DFT results

Crystal	Space group	Theory	Energy above competing phases [meV/atom]
LiCdGaO3	#166	r²SCAN+rVV10	229